Relaxed structures from a DFT study of interstitial F near the interface of amorphous HfO2 on amorphous InGaZn4O7

They can include metastable forms and reference structures, such as a clean host or a free molecule. Learned potentials proposed many of the starting structures, and made any amorphous part.

A periodic cell (FGa11Hf40In11O157Zn44, net moment 1 μB), relaxed in r2SCAN:
264
Lattice="11 0 0 0 11 0 0 0 26.5684" pbc="T T T"
O 4.336 8.623 0.196
O 10.917 7.167 0.609
O 2.869 6.522 0.675
In 1.539 2.562 0.757
O 6.737 8.999 0.942
O 9.678 9.552 0.938
Zn 0.126 10.844 1.041
Zn 7.314 7.138 1.155
O 6.137 5.577 1.313
Zn 5.9 1.797 1.372
O 1.306 4.487 1.411
Zn 2.788 8.385 1.486
O 1.792 9.983 1.553
In 7.951 10.546 1.618
O 5.144 10.992 1.589
Zn 4.392 6.067 1.942
O 10.888 1.633 1.975
Zn 3.289 0.062 2.157
Zn 10.152 8.002 2.214
O 7.81 1.464 2.362
O 2.65 1.897 2.402
O 5.459 3.23 2.565
O 8.932 4.157 2.627
Zn 5.511 9.153 2.559
Ga 9.328 2.39 2.738
Zn 6.954 4.39 2.655
O 8.419 7.281 2.8
O 4.208 7.818 2.887
Zn 1.488 5.178 3.163
O 3.466 5.417 3.577
O 0.142 6.508 3.649
O 7.046 9.958 3.597
Zn 1.008 1.857 3.659
In 3.768 3.227 3.684
O 10.268 9.18 3.936
O 3.996 10.61 4.013
In 9.082 5.721 4.098
Zn 5.805 0.286 4.337
O 1.748 3.529 4.394
O 9.997 1.899 4.478
Zn 8.221 8.709 4.475
O 7.139 4.894 4.582
Ga 3.614 7.038 4.603
O 2.198 8.371 4.561
Zn 10.166 10.966 4.704
Ga 0.423 7.956 4.765
O 5.049 2.084 5.002
O 1.292 0.317 5.064
Ga 2.749 10.04 5.158
Zn 6.41 3.369 5.415
O 8.317 7.206 5.674
O 5.075 7.385 5.682
O 10.092 4.972 5.844
Zn 1.084 4.69 5.86
Zn 6.577 6.164 6.046
Zn 9.604 3.076 6.067
O 8.931 10.416 6.098
O 2.422 6.111 6.178
O 6.046 10.849 6.347
Ga 1.222 1.356 6.618
O 0.137 7.946 6.578
Zn 4.712 1.296 6.726
O 7.814 2.432 6.689
Zn 5.417 8.993 6.692
O 5.447 4.54 6.816
Ga 7.712 0.518 6.929
O 0.497 2.999 6.887
O 3.315 9.481 6.867
Zn 3.782 5.306 7.333
In 9.53 6.575 7.317
O 2.895 1.122 7.376
Zn 10.224 9.585 7.355
Zn 2.043 7.696 7.502
O 0.163 0.304 7.707
O 7.73 5.517 7.963
O 6.418 8.34 8.295
O 5.32 2.038 8.417
In 6.677 3.658 8.352
Ga 2.705 10.459 8.449
O 7.761 0.298 8.739
Zn 0.725 3.894 8.664
O 2.698 4.121 8.71
O 10.766 5.576 8.73
O 3.561 6.906 8.718
O 9.438 8.405 8.738
O 1.516 9.085 8.851
Zn 3.394 2.352 9.144
Ga 0.302 0.948 9.44
Zn 4.7 8.35 9.362
In 6.836 6.471 9.572
O 4.254 10.232 9.557
Zn 5.739 0.646 9.694
O 2.105 0.782 9.825
O 10.792 2.638 9.818
In 7.739 9.379 9.768
O 5.446 4.896 9.95
In 3.381 5.486 10.254
In 10.969 8.948 10.288
Zn 8.338 1.356 10.418
O 7.47 3.13 10.359
O 10.159 10.902 10.375
Ga 10.353 5.901 10.466
O 6.102 8.009 10.804
O 4.272 1.952 10.905
O 8.498 6.127 10.883
O 0.558 7.136 11.077
O 6.955 10.991 11.084
Zn 5.666 3.335 11.263
O 8.96 8.887 11.491
In 3.39 10.905 11.478
Zn 8.45 4.281 11.656
Zn 10.873 2.684 11.77
O 2.493 4.399 11.793
O 10.477 4.594 11.785
O 3.748 6.903 11.947
O 1.639 9.802 11.948
Zn 2.078 7.933 12.169
Zn 9.486 10.642 12.237
O 9.18 1.632 12.28
Zn 2.873 2.578 12.31
Ga 5.221 7.923 12.494
Zn 8.351 7.394 12.555
O 4.765 9.716 12.632
Zn 6.481 10.711 12.928
O 1.11 1.905 12.997
O 5.179 3.904 13.051
Zn 3.582 5.18 13.186
Zn 0.298 5.617 13.244
O 3.717 0.992 13.351
O 6.558 6.994 13.389
O 8.168 4.111 13.566
Zn 1.129 10.85 13.735
O 6.66 1.527 13.771
Ga 8.357 2.286 13.849
O 1.414 7.135 13.777
O 9.594 6.708 13.94
O 10.263 10.004 13.867
Zn 6.443 5.016 14.037
O 7.293 9.546 14.279
Zn 10.849 8.194 14.426
Hf 4.892 2.153 14.559
Zn 4.08 10.198 14.639
O 3.029 3.169 14.709
O 10.878 4.298 14.727
O 4.593 8.24 14.824
O 3.334 5.74 14.931
O 2.196 9.659 14.939
Hf 1.113 2.692 14.99
O 9.385 1.558 15.205
Hf 8.851 10.311 15.417
Hf 9.275 5.34 15.488
Hf 2.644 7.607 15.506
Hf 6.585 7.908 15.483
O 1.081 0.867 15.602
O 7.27 5.942 15.627
O 5.316 3.771 15.793
O 4.818 0.66 15.949
O 8.206 3.79 16.24
O 0.698 7.652 16.203
O 8.551 8.371 16.185
Hf 3.435 4.475 16.517
O 10.46 9.907 16.52
O 7.608 0.417 16.582
O 1.698 3.445 16.846
O 5.43 6.53 17.021
O 5.965 9.1 17.05
Hf 1.456 10.366 16.979
Hf 8.732 2.087 17.205
O 3.203 6.445 17.234
O 2.964 8.936 17.226
O 9.75 6.054 17.306
Hf 6.536 4.614 17.372
Hf 10.231 8.059 17.534
Hf 5.854 0.097 17.687
O 1.966 0.877 18.148
O 10.113 0.989 18.249
O 10.117 3.508 18.155
O 4.623 4.172 18.229
Hf 4.535 7.995 18.16
O 7.144 2.77 18.271
Hf 0.843 2.437 18.581
O 0.462 9.425 18.643
O 7.525 5.657 18.736
O 4.636 9.975 18.923
O 8.888 8.692 19.027
O 7.39 0.221 19.079
O 5.047 1.53 19.219
Hf 9.37 5.106 19.268
O 2.078 3.93 19.401
O 0.445 6.918 19.423
Hf 9.305 10.687 19.607
F 3.657 6.646 19.655
O 5.778 7.733 19.842
Hf 4.03 3.301 20.016
Hf 7.046 1.987 20.32
O 8.488 3.629 20.408
Hf 7.67 7.886 20.445
Hf 4.244 0.02 20.546
O 0.417 1.994 20.53
Hf 1.614 5.608 20.494
Hf 0.952 8.795 20.49
O 2.305 10.337 20.66
O 8.847 1.167 20.868
O 10.746 4.707 20.861
O 5.76 3.47 21.047
O 8.85 6.404 20.973
O 3.189 1.743 21.065
O 10.744 10.348 21.085
O 2.37 7.586 21.337
O 3.36 4.803 21.445
O 8.243 9.62 21.381
O 6.016 0.588 21.495
Hf 9.849 2.771 21.633
Hf 4.587 7.376 21.62
O 4.649 9.459 21.833
Hf 1.468 0.807 21.87
O 10.82 7.906 22.109
O 6.628 8.032 22.281
O 5.675 5.892 22.531
O 1.202 5.71 22.563
Hf 10.012 5.964 22.629
O 7.72 2.554 22.7
O 1.435 2.969 22.836
Hf 6.478 10.078 22.759
O 10.693 1.083 23.042
Hf 6.38 4.087 22.954
O 1.291 9.708 23.041
Hf 9.868 9.882 22.958
O 10.103 3.93 23.306
Hf 2.697 4.356 23.33
Hf 1.594 7.638 23.385
O 8.141 5.508 23.512
O 3.681 7.451 23.457
O 4.528 3.406 23.622
O 8.194 10.878 23.644
O 2.521 0.802 23.682
O 8.825 8.227 23.816
Hf 7.013 7.123 24.153
O 5.643 0.596 24.276
Hf 0.277 2.485 24.542
O 10.924 6.765 24.562
O 6.019 8.945 24.591
Hf 7.64 1.52 24.675
O 2.421 5.738 24.846
Hf 4.017 1.789 24.854
O 10.641 9.795 24.913
O 7.043 3.582 24.998
Zn 8.966 4.191 25.013
Hf 1.746 10.414 24.97
O 5.535 6.1 25.244
O 2.098 8.443 25.245
O 9.39 2.11 25.261
O 2.285 3.02 25.299
Hf 3.872 7.194 25.488
Hf 9.803 8.126 25.701
O 10.869 4.168 25.77
O 3.565 0.034 25.873
O 0.82 0.97 26.029
O 8.13 7.031 25.955
Hf 5.48 10.188 26.15
Zn 5.791 4.399 26.299
O 7.147 0.497 26.401
O 4.909 2.64 26.422
Hf 1.022 5.718 26.382

A periodic cell (FGa11Hf40In11O157Zn44, charge +1), relaxed in r2SCAN:
264
Lattice="11 0 0 0 11 0 0 0 26.5684" pbc="T T T"
O 4.347 8.637 0.172
O 10.941 7.146 0.583
O 2.903 6.505 0.683
In 1.563 2.531 0.796
O 6.75 8.986 0.934
O 9.708 9.531 0.914
Zn 0.153 10.823 1.048
Zn 7.337 7.133 1.144
O 6.17 5.571 1.328
Zn 5.913 1.81 1.418
O 1.323 4.474 1.431
Zn 2.824 8.38 1.502
O 1.828 9.976 1.551
In 7.976 10.531 1.601
O 5.181 10.998 1.568
O 10.904 1.615 1.987
Zn 4.423 6.045 1.967
Zn 3.326 0.058 2.151
Zn 10.173 7.975 2.199
O 7.825 1.463 2.321
O 2.671 1.88 2.44
Zn 5.535 9.153 2.55
O 5.455 3.247 2.596
O 8.941 4.149 2.645
Ga 9.339 2.383 2.736
Zn 6.968 4.386 2.677
O 8.437 7.275 2.796
O 4.236 7.81 2.888
Zn 1.493 5.173 3.181
O 3.47 5.42 3.598
O 0.148 6.507 3.648
O 7.068 9.963 3.589
Zn 1.016 1.851 3.677
In 3.769 3.227 3.718
O 10.283 9.176 3.924
O 4.021 10.583 4.005
In 9.088 5.719 4.106
Zn 5.818 0.27 4.351
O 1.749 3.528 4.415
O 9.997 1.89 4.48
Zn 8.233 8.697 4.456
O 7.144 4.89 4.607
Ga 3.631 7.039 4.611
O 2.212 8.359 4.567
Zn 10.173 10.958 4.69
Ga 0.432 7.955 4.764
O 5.056 2.068 5.016
O 1.307 0.311 5.067
Ga 2.764 10.034 5.151
Zn 6.404 3.366 5.426
O 8.315 7.207 5.675
O 5.077 7.38 5.707
Zn 1.085 4.691 5.882
O 10.092 4.968 5.852
Zn 9.602 3.072 6.064
Zn 6.573 6.155 6.064
O 8.939 10.416 6.09
O 2.422 6.104 6.225
O 6.051 10.845 6.362
Ga 1.225 1.352 6.617
O 0.135 7.941 6.577
Zn 4.715 1.292 6.739
O 7.812 2.431 6.701
Zn 5.415 8.991 6.711
O 5.42 4.523 6.842
Ga 7.724 0.516 6.918
O 0.494 2.99 6.9
O 3.323 9.494 6.868
In 9.516 6.571 7.314
Zn 10.22 9.573 7.338
O 2.896 1.14 7.39
Zn 3.772 5.309 7.4
Zn 2.037 7.678 7.52
O 0.185 0.274 7.704
O 7.698 5.526 7.972
O 6.405 8.345 8.327
O 5.309 2.031 8.446
In 6.67 3.653 8.361
Ga 2.703 10.461 8.443
O 7.766 0.284 8.73
Zn 0.695 3.885 8.676
O 10.756 5.579 8.721
O 9.445 8.402 8.741
O 2.664 4.14 8.799
O 3.554 6.902 8.79
O 1.54 9.069 8.863
Zn 3.384 2.359 9.137
Ga 0.293 0.928 9.43
Zn 4.684 8.365 9.403
Zn 5.794 0.585 9.614
In 6.787 6.472 9.585
O 4.257 10.258 9.556
O 2.094 0.776 9.827
O 10.743 2.607 9.798
In 7.752 9.36 9.774
O 5.409 4.897 9.997
In 3.349 5.492 10.344
In 10.98 8.941 10.276
Zn 8.35 1.346 10.414
O 7.443 3.111 10.37
Ga 10.335 5.91 10.45
O 10.164 10.89 10.393
O 6.072 8.007 10.842
O 4.178 2.057 10.944
O 8.482 6.124 10.861
O 0.562 7.122 11.08
O 6.963 10.989 11.066
Zn 5.64 3.338 11.279
O 8.979 8.882 11.496
In 3.386 10.957 11.465
Zn 8.455 4.266 11.61
Zn 10.833 2.645 11.749
O 10.461 4.559 11.724
O 1.646 9.786 11.935
O 2.366 4.498 11.951
O 3.759 6.868 12.07
Zn 2.079 7.922 12.154
O 9.171 1.595 12.294
Zn 2.801 2.625 12.297
Zn 9.489 10.617 12.265
Zn 8.354 7.38 12.516
Ga 5.213 7.963 12.567
O 4.772 9.78 12.597
Zn 6.518 10.728 12.909
O 1.088 1.865 12.969
O 5.161 3.978 13.099
Zn 0.439 5.497 13.145
Zn 3.548 5.172 13.324
O 3.689 1.045 13.351
O 6.607 7.032 13.389
O 8.193 4.098 13.532
O 6.645 1.576 13.726
Zn 1.119 10.812 13.666
O 9.629 6.637 13.836
O 1.461 7.068 13.778
Ga 8.363 2.274 13.858
Zn 6.506 5.081 13.932
O 10.252 9.973 13.925
O 7.252 9.606 14.308
Zn 10.772 8.113 14.352
Hf 4.897 2.193 14.527
O 10.916 4.218 14.65
Zn 4.171 10.272 14.561
O 2.987 3.247 14.704
O 4.616 8.222 14.679
O 2.306 9.711 14.845
Hf 1.07 2.587 14.969
O 9.418 1.594 15.215
O 3.541 5.788 15.226
Hf 9.283 5.257 15.344
Hf 2.658 7.773 15.382
O 0.997 0.733 15.536
Hf 6.592 7.883 15.517
Hf 8.828 10.329 15.452
O 7.268 5.909 15.572
O 4.788 0.693 15.917
O 5.276 3.666 15.908
O 2.278 5.763 16.06
O 0.671 8.079 16.117
O 8.553 8.348 16.119
O 8.184 3.796 16.227
O 7.569 0.514 16.538
Hf 3.402 4.168 16.695
O 10.252 10.042 16.819
O 1.737 3.072 16.865
Hf 1.338 10.228 16.889
O 5.45 6.657 17.015
O 5.961 9.19 17.007
O 9.823 6.035 17.078
Hf 8.713 2.134 17.24
O 2.988 8.715 17.156
Hf 6.57 4.766 17.344
Hf 10.202 7.987 17.549
Hf 5.84 0.165 17.643
O 1.845 0.66 18.142
O 10.202 3.538 18.09
Hf 4.61 8.045 18.172
O 7.164 2.885 18.298
O 4.668 4.279 18.286
O 10.064 1.07 18.379
Hf 0.808 2.284 18.607
O 0.601 9.174 18.647
O 7.661 5.796 18.693
F 3.119 6.546 18.845
O 4.693 9.991 18.937
O 7.387 0.306 19.032
O 8.83 8.655 18.983
O 5.033 1.578 19.18
Hf 9.527 5.133 19.198
O 0.17 6.639 19.234
O 2.138 3.894 19.297
Hf 9.223 10.651 19.621
O 5.62 7.496 19.882
Hf 4.079 3.346 20.043
Hf 7.102 2.057 20.305
Hf 1.643 5.632 20.317
O 8.563 3.646 20.379
Hf 7.637 7.759 20.372
Hf 1.069 8.913 20.524
Hf 4.311 0.075 20.555
O 0.477 2.029 20.584
O 2.364 10.424 20.686
O 8.846 1.151 20.897
O 10.803 4.685 20.861
O 8.86 6.396 20.994
O 10.756 10.38 21.048
O 3.258 1.796 21.098
O 5.814 3.51 21.066
O 2.508 7.562 21.091
O 3.444 4.933 21.326
O 8.232 9.569 21.301
O 6.069 0.618 21.473
Hf 9.858 2.774 21.639
Hf 4.636 7.4 21.732
O 4.693 9.485 21.836
Hf 1.529 0.873 21.915
O 10.895 7.908 22.044
O 6.659 8.014 22.236
O 1.292 5.768 22.46
Hf 10.077 5.942 22.582
O 7.789 2.589 22.698
O 5.694 5.91 22.662
Hf 6.537 10.08 22.722
O 1.559 3.008 22.885
Hf 9.899 9.887 22.929
Hf 6.439 4.092 22.985
O 1.358 9.701 22.998
O 10.765 1.105 23.057
Hf 2.778 4.449 23.244
O 10.184 3.938 23.297
Hf 1.578 7.647 23.387
O 8.196 5.507 23.516
O 3.635 7.449 23.469
O 4.556 3.436 23.618
O 8.243 10.904 23.581
O 2.565 0.813 23.703
O 8.853 8.252 23.79
Hf 7.058 7.125 24.156
O 5.68 0.62 24.266
O 10.955 6.763 24.51
O 6.064 8.958 24.545
Hf 0.338 2.504 24.565
Hf 7.682 1.512 24.677
O 2.438 5.701 24.839
Hf 4.049 1.827 24.873
O 10.683 9.786 24.859
O 7.077 3.58 24.997
Zn 9.008 4.196 24.994
Hf 1.79 10.42 24.974
O 9.432 2.119 25.243
O 5.567 6.145 25.294
O 2.083 8.429 25.251
O 2.314 2.984 25.397
Hf 3.873 7.182 25.514
Hf 9.845 8.128 25.678
O 10.882 4.173 25.778
O 3.602 0.045 25.867
O 8.172 7.043 25.944
O 0.833 0.937 26.033
Hf 5.516 10.192 26.124
Zn 5.836 4.413 26.307
O 7.22 0.437 26.357
O 4.985 2.64 26.433
Hf 1.056 5.685 26.397

A periodic cell (FGa11Hf40In11O157Zn44, charge +1), relaxed in HSE06:
264
Lattice="11 0 0 0 11 0 0 0 26.5684" pbc="T T T"
O 4.412 8.575 0.032
O 3.032 6.439 0.518
O 0.099 7.149 0.596
In 1.572 2.532 0.794
O 6.78 8.934 0.924
O 9.762 9.502 0.941
Zn 0.179 10.833 1.06
Zn 7.41 7.1 1.204
Zn 2.887 8.345 1.331
O 1.9 9.966 1.337
Zn 5.949 1.71 1.438
O 1.354 4.481 1.394
O 6.227 5.544 1.371
O 5.174 10.923 1.525
In 7.998 10.467 1.594
Zn 4.437 6.041 1.919
O 10.922 1.613 1.995
Zn 3.323 0.037 2.144
Zn 10.248 7.911 2.235
O 7.864 1.399 2.3
O 2.679 1.866 2.425
O 5.433 3.215 2.506
Zn 5.548 9.123 2.533
O 8.926 4.104 2.703
Ga 9.346 2.345 2.763
Zn 6.95 4.334 2.756
O 8.503 7.246 2.824
O 4.205 7.808 2.818
Zn 1.507 5.157 3.16
O 3.495 5.411 3.564
O 7.066 9.928 3.58
Zn 1.03 1.851 3.691
In 3.787 3.215 3.697
O 0.164 6.483 3.667
O 10.318 9.158 3.946
O 3.999 10.579 3.996
In 9.076 5.692 4.145
Zn 5.801 0.217 4.386
O 1.771 3.532 4.39
O 10.009 1.865 4.494
Zn 8.267 8.699 4.489
O 7.124 4.866 4.644
Ga 3.637 7.033 4.578
O 2.221 8.348 4.581
Zn 10.195 10.935 4.743
Ga 0.448 7.922 4.794
O 5.053 2.087 5.007
O 1.315 0.309 5.077
Ga 2.765 10.024 5.17
Zn 6.406 3.356 5.53
O 5.087 7.4 5.645
O 8.306 7.181 5.685
Zn 1.084 4.68 5.88
O 10.079 4.951 5.862
Zn 9.605 3.051 6.094
Zn 6.542 6.15 6.087
O 8.915 10.384 6.095
O 2.423 6.085 6.229
O 6.031 10.854 6.367
Ga 1.22 1.348 6.634
O 0.117 7.91 6.589
Zn 4.699 1.32 6.749
O 7.809 2.406 6.725
Zn 5.376 8.978 6.739
Ga 7.712 0.498 6.929
O 0.513 2.997 6.902
O 5.38 4.518 6.891
O 3.322 9.496 6.88
In 9.482 6.559 7.332
O 2.883 1.122 7.385
Zn 10.221 9.555 7.365
Zn 3.72 5.297 7.483
Zn 2.015 7.659 7.551
O 0.12 0.307 7.683
O 7.648 5.525 7.994
O 6.352 8.341 8.345
In 6.588 3.675 8.439
O 5.26 2.031 8.487
Ga 2.685 10.463 8.462
O 7.712 0.258 8.736
Zn 0.661 3.891 8.706
O 10.695 5.57 8.731
O 9.407 8.39 8.74
O 3.5 6.9 8.836
O 1.466 9.106 8.821
O 2.629 4.156 8.887
Zn 3.339 2.361 9.196
Ga 0.259 0.924 9.422
Zn 4.645 8.359 9.457
Zn 5.756 0.538 9.598
In 6.753 6.47 9.606
O 4.205 10.255 9.592
O 2.06 0.784 9.809
O 10.702 2.594 9.79
In 7.717 9.348 9.785
O 5.363 4.912 10.029
In 10.947 8.951 10.281
Zn 8.265 1.359 10.417
O 7.371 3.128 10.402
In 3.314 5.52 10.442
O 10.13 10.883 10.37
Ga 10.284 5.93 10.457
O 6.076 8.002 10.845
O 8.437 6.128 10.872
O 4.08 2.1 11.03
O 0.522 7.138 11.055
O 6.916 10.987 11.075
Zn 5.572 3.358 11.362
O 8.941 8.876 11.471
In 3.332 10.993 11.518
Zn 8.429 4.279 11.624
Zn 10.76 2.63 11.746
O 10.426 4.561 11.702
O 1.596 9.822 11.913
O 3.707 6.944 12.025
O 2.308 4.62 12.065
Zn 2.05 7.969 12.148
Zn 9.418 10.628 12.223
O 9.079 1.608 12.279
Zn 2.741 2.683 12.374
Zn 8.299 7.402 12.53
Ga 5.163 7.964 12.545
O 4.712 9.751 12.573
O 1.017 1.837 12.945
Zn 6.369 10.798 12.923
Zn 0.555 5.455 13.06
O 5.14 4.026 13.166
O 3.713 0.949 13.44
O 6.535 7.05 13.404
O 8.176 4.113 13.548
Zn 3.47 5.101 13.63
Zn 1.037 10.868 13.666
O 6.53 1.629 13.766
Ga 8.258 2.283 13.841
O 1.377 7.131 13.755
Zn 6.489 5.107 13.949
O 9.532 6.675 13.88
O 10.19 9.985 13.868
Zn 10.73 8.133 14.318
O 7.162 9.606 14.272
O 2.938 3.206 14.377
O 10.916 4.277 14.623
Zn 4.059 10.268 14.585
Hf 4.792 2.248 14.657
O 4.495 8.208 14.709
Hf 1.113 2.689 14.947
O 2.166 9.734 14.872
O 9.285 1.542 15.171
Hf 9.267 5.268 15.335
O 3.077 5.762 15.441
Hf 2.554 7.718 15.391
Hf 8.729 10.348 15.363
Hf 6.498 7.86 15.497
O 0.949 0.864 15.585
O 7.256 5.909 15.591
O 4.753 0.704 15.997
O 5.067 3.77 16.042
O 0.619 7.957 16.144
O 8.446 8.369 16.118
O 8.172 3.779 16.226
O 7.523 0.478 16.546
O 10.227 10.01 16.616
O 1.8 3.301 16.77
Hf 1.288 10.269 16.834
O 5.388 6.588 16.993
O 5.851 9.129 16.975
Hf 3.354 4.618 17.111
O 9.795 6.039 17.128
Hf 8.71 2.086 17.209
O 2.877 8.762 17.161
Hf 6.571 4.733 17.353
Hf 10.062 8.054 17.449
Hf 5.824 0.09 17.637
O 1.923 0.68 18.063
O 10.221 3.507 18.055
Hf 4.473 7.965 18.124
O 10.113 1.031 18.296
O 7.233 2.871 18.329
O 2.968 6.222 18.319
Hf 0.891 2.287 18.466
O 4.866 4.289 18.493
O 0.321 9.382 18.624
O 7.651 5.802 18.74
O 4.662 9.92 18.917
O 7.467 0.285 19.016
O 8.752 8.664 18.959
O 2.296 3.791 19.137
O 5.071 1.494 19.18
Hf 9.518 5.096 19.162
O 0.285 6.843 19.346
Hf 9.322 10.625 19.574
O 5.636 7.57 19.792
Hf 1.835 5.654 20.033
Hf 4.167 3.22 20.056
Hf 7.183 1.99 20.303
Hf 7.641 7.691 20.328
O 8.631 3.622 20.413
Hf 1.024 8.76 20.351
Hf 4.337 0.001 20.519
O 0.615 1.956 20.473
O 2.729 7.547 20.619
O 2.384 10.281 20.617
O 10.921 4.644 20.709
O 8.956 1.134 20.883
O 8.973 6.381 20.897
O 10.838 10.319 21.037
O 3.3 1.665 21.146
O 5.852 3.345 21.107
O 3.409 4.824 21.232
O 8.297 9.498 21.336
O 6.149 0.496 21.404
Hf 10.055 2.735 21.527
Hf 4.63 7.525 21.587
Hf 1.57 0.716 21.843
F 5.739 5.718 21.794
O 4.718 9.489 21.875
O 10.926 7.949 22.056
O 6.665 7.9 22.241
O 1.349 5.879 22.319
Hf 10.191 5.871 22.405
O 7.684 2.54 22.746
Hf 6.627 10.029 22.685
O 1.516 3.061 22.844
Hf 9.956 9.926 22.899
O 10.797 1.079 22.966
Hf 6.503 4.11 22.953
O 1.463 9.716 23.033
Hf 2.765 4.474 23.118
O 10.169 3.949 23.178
O 3.549 7.402 23.262
O 8.158 5.565 23.369
Hf 1.518 7.664 23.418
O 4.566 3.466 23.564
O 8.283 10.897 23.573
O 2.451 0.896 23.746
O 8.923 8.333 23.87
O 5.513 5.977 24.144
O 5.729 0.569 24.227
Hf 7.316 7.216 24.268
Hf 0.435 2.424 24.52
O 10.994 6.742 24.521
O 6.094 8.884 24.529
Hf 7.694 1.506 24.653
O 2.482 5.702 24.739
Hf 4.079 1.84 24.802
Zn 9.1 4.14 24.905
O 10.789 9.769 24.856
O 7.163 3.629 25.001
Hf 1.86 10.416 25.017
O 9.49 2.097 25.134
O 2.182 8.385 25.234
Hf 3.94 7.173 25.318
O 2.389 2.961 25.437
O 5.773 6.072 25.568
O 10.981 4.133 25.677
Hf 9.988 8.153 25.744
O 3.677 0.032 25.782
O 0.859 0.937 26.036
O 8.34 7.037 26.027
Hf 5.562 10.181 26.083
O 7.277 0.38 26.339
Hf 1.142 5.654 26.331
O 5.111 2.505 26.364
Zn 5.997 4.213 26.486
